With DFT-LDA, we obtain for a bilayer of H-WSTe (Te-W-S from the bottom) on H-WSTe (S-W-Te from the bottom) in AbA AcA stacking (stacking listed bottom to top, anions in uppercase) (remark: not checked against measurements) an energy relative to AbA BaB stacking of 89.00 meV per unit cell and a perpendicular distance between facing atomic planes of neighbouring layers of 4.151 Å.